Compound & Space group & System & Method & Remark & Result \\
\hline
c-BAs & - & chromium interstitial (Cr$_{i}$) & r2SCAN with HSE06 band edges & a lower state may be missing; less sure for a partly filled d or f shell & donor level (0/1+) above E$_v$ 0.65 eV; donor ionization energy (0/1+) 1.17 eV \\
Al interstitial in hydrogenated amorphous silicon carbonitride (a-SiCN:H, 21 at.% H) & - & mean over cells' lowest sites & r2SCAN+rVV10 on r2SCAN geometries & not checked against measurements; the glass is a bond-switching model; the guest binds to a flaw of the glass in some cells; an electronic state is unsure & donor level (0/1+) above E$_v$ 1.02 eV \\
rutile GeO$_2$ & P4$_2$/mnm & hydrogen–nitrogen defect pair (H$_{i}$–N$_{O}$), in its lowest form at each charge & HSE06 & not checked against measurements & donor level (0/1+) above E$_v$ 0.39 eV; pressure coefficient of the (+1/0) transition level relative to the valence band maximum -11 meV/GPa; d(E$_C$ − E$_T$)/dp, +1/0 level 64 meV/GPa \\
O_i in a-In-Ga-Zn-O (In:Ga:Zn = 3:1:1) & - & at a site where it rests at charge 0 as a peroxide ion, with O bonded to In at 2.16 Å, In at 2.26 Å, In at 2.42 Å, and O bonded to In at 2.23 Å, In at 2.30 Å, In at 2.35 Å & r2SCAN & a learned potential made the glass; not checked against measurements, and a related check on crystals missed; one site in one model & transition level (2−/0) above E$_v$ 0.96 eV \\
sinoite (Si$_2$ON$_2$) & - & manganese interstitial (Mn$_{i}$) & G₀W₀@r2SCAN + r2SCAN relaxation energies & a lower state may be missing; less sure for a partly filled d or f shell; an unsure finite-size correction; a charge may not be stable; the host's gap may be too narrow; not converged with the cell's size; not checked against measurements & triple acceptor level (3−/2−) above E$_v$ 6.66 eV \\
InGaZnO4 & P2/m & vacancy of Ga, with its cations ordered, net spin 0 μB at charge -1 and 1 μB at charge -2, in a metastable form at charge -1 & r2SCAN & one charge is never the lowest (negative U); the same atoms are lower as another defect; a lower electronic state was found; less sure for a partly filled level; this method missed its lab check & double acceptor level (2−/1−) above E$_v$ 0.41 eV; double acceptor level (2−/1−) below E$_c$ 1.38 eV \\
free-standing hexagonal BN monolayer with one B atom replaced by In & - & - & dielectric-dependent range-separated hybrid r2SCAN & the electrons may not be bound; such values missed their lab check & double acceptor level (2−/1−) above E$_v$ 7.54 eV; defect level ε(-1/-2) with respect to the vacuum level -0.31 eV \\
4H-SiC & P63mc & Nb on Si's site, on the 2a site with 4 C neighbours at a mean 1.88 Å & DD-RSH-CAM & less sure for a partly filled d or f shell & donor level (0/1+) above E$_v$ 2.22 eV; donor ionization energy (0/1+) 1.12 eV; acceptor ionization energy (1−/0) 2.89 eV; acceptor level (1−/0) below E$_c$ 0.44 eV \\
quartz (SiO$_2$) & P3$_2$21 & hydrogen–gallium defect pair (H$_{i}$–Ga$_{Si}$), net spin 1 μB at charge -1 and 0 μB at charge -2, in a metastable form at charge -2 & HISS & it has rearranged away from the named sites; one charge is never the lowest (negative U); the pair isn't bound at some charges; this method missed its lab check & double acceptor level (2−/1−) above E$_v$ 7.49 eV; double acceptor level (2−/1−) below E$_c$ 1.49 eV \\
GeAsSe & Pnna & substitutional antimony on the selenium site (SbSe) & G₀W₀@r2SCAN + r2SCAN+rVV10 relaxation energies & not converged with the cell's size; not checked against measurements & donor level (0/1+) above E$_v$ 0.68 eV; acceptor ionization energy (1−/0) 1.46 eV \\
B-Ta$_2$O$_5$ & C2/c & gold interstitial (Au$_{i}$) & HSE06 & a lower state may be missing; spin-orbit coupling matters here, and is left out; less sure for a partly filled d or f shell; an unsure finite-size correction; the host's gap is unsure; this method missed its lab check & transition level (3+/5+) above E$_v$ 1.18 eV; transition level (3+/5+) below E$_c$ 3.58 eV \\
beta-Si$_3$N$_4$ & - & substitutional bismuth on the silicon site (BiSi) & r2SCAN with HSE06 band edges & spin-orbit coupling matters here, and is left out; the host's gap may be too narrow; this method missed its lab check & double acceptor level (2−/1−) above E$_v$ 4.85 eV; double acceptor level (2−/1−) below E$_c$ 0.92 eV \\
c-Si & - & chlorine–antimony defect pair (Cl$_{i}$–Sb$_{Si}$), net spin 0 μB at charge +2 and 1 μB at charge +1 & r2SCAN & one charge is never the lowest (negative U); the pair isn't bound at some charges; this method missed its lab check & double donor level (1+/2+) above E$_v$ 0.41 eV; double donor level (1+/2+) below E$_c$ 0.37 eV \\
wurtzite BeO & P63mc & interstitial Co & r2SCAN with HSE06 band edges & a lower state may be missing; the guest may have taken a host atom's site; less sure for a partly filled d or f shell; an unsure finite-size correction; the host's gap may be too narrow & triple donor level (2+/3+) above E$_v$ 1.80 eV; triple donor level (2+/3+) below E$_c$ 7.77 eV \\
Mo-site Mn in free-standing 2H-MoTe$_2$ single layer & - & - & HSE06 & the defect holds the carrier little better than the perfect sheet does; such values missed their lab check & double acceptor level (2−/1−) above E$_v$ 1.69 eV; double acceptor level (2−/1−) below E$_c$ -0.12 eV; defect level ε(-1/-2) with respect to the vacuum level -3.52 eV \\
fluorite CaF$_2$ & - & substitutional scandium on the calcium site (ScCa) & HSE06 & less sure for a partly filled d or f shell; the host's gap may be too narrow; this method missed its lab check & donor level (0/1+) above E$_v$ 7.59 eV; donor ionization energy (0/1+) 1.86 eV \\